[PBE] MgZn2O3 (Imm2, #44), -1% strain applied along the [010] axis: volume per atom = 12.3 Å³/atom
[PBEsol] Ba2Sc2MnO6 (I4/mmm): largest local magnetic moment (spin contribution) = 3.261 μB
[MACE-MPA-0 (machine-learned potential)] PdPtNi2O4 (C2/m, #12), biaxially strained by -2.4% in the (100) plane: elastic strain energy = 9.653 meV/atom, mean in-plane normal stress in the tension-positive convention = -6.433 GPa
[PW91] MgLa2TiO6 (P4/mmm): orientationally averaged effective hole mass (harmonic average) = 0.949 m_e
[PBE] MgZn3S2Se2 (P3m1, #156), uniaxial ε_[0001] = -2.25%, ε⊥ = 0: nearest-neighbor distance averaged over all atoms = 2.406 angstrom, shortest Se–neighbor distance in the first coordination shell = 2.443 angstrom, longest Se bond length in the first coordination shell = 2.498 angstrom
[MACE-MPA-0 (machine-learned potential)] YAlSi2O7 (C2, #5): lowest ω_opt(Γ) (< 0 if imaginary) = 110.6 cm^-1
[r2SCAN] ruthenium (Fm-3m, #225): bulk modulus = 334 GPa [experiment: Ru (hexagonal, P63/mmc): bulk modulus = 321 GPa]
[r2SCAN] MgRuSn4 (I4/mcm, #140), biaxially strained by -1.2% in the (001) plane (remark: doubtful): density of electronic states g(E) within roughly 0.4 eV on either side of the Fermi level = 0.208 states/eV per atom
[MACE-MPA-0 (machine-learned potential)] FeCo4 (I4/mmm, #139), +1% strain applied along the [100] axis: elastic strain energy = 0.443 meV/atom, stress along the uniaxial loading direction (positive for tension) = 1.252 GPa
[PBEsol] HfTi2VSi4 (Pmm2, #25): density of electronic states g(E) within roughly 0.2 eV on either side of the Fermi level = 0.555 states/eV per atom
[LDA] Ti2InN (P63/mmc), +3% uniaxial strain along [0001]: cell parameter a = 3.002 angstrom, c lattice constant = 14.15 angstrom, density ρ = 6.754 g/cm^3, nearest-neighbor distance averaged over all atoms = 2.291 angstrom, shortest N–neighbor distance in the first coordination shell = 2.064 angstrom, longest N bond length in the first coordination shell = 2.064 angstrom [experiment: unstrained Ti2InN (hexagonal, P63/mmc): a = 3.07, c = 13.97 Å, density = 6.54 g/cm³ (X-ray density)]
[PBEsol] Pb4FeRuTa2O12 (I4/mmm, #139), -2% strain applied along the [100] axis: volume per atom = 12.7 Å³/atom
[GW (G₀W₀@PBE)] zinc-blende gallium nitride, biaxially strained by +0.75% in the (001) plane: theoretical minimum direct band gap = 2.513 eV [experiment: unstrained GaN (zincblende, F-43m): band gap = 3.28 eV (0 K)]
[PET-OMAD-S (machine-learned potential)] RuNiGe4 (R-3m), +2% biaxial strain in the (10-10) plane, other dimensions held: elastic strain energy = 9.845 meV/atom, mean in-plane normal stress in the tension-positive convention = 4.812 GPa
[LDA] PbAl2HfO6 (R32, #155): effective mass of electrons = 0.86 m_e
[rigid-ion Morse (force field)] MgZnO2 (P-4m2, #115), biaxially strained by -1.2% in the (100) plane: elastic strain energy = 2.116 meV/atom, mean in-plane normal stress in the tension-positive convention = -2.345 GPa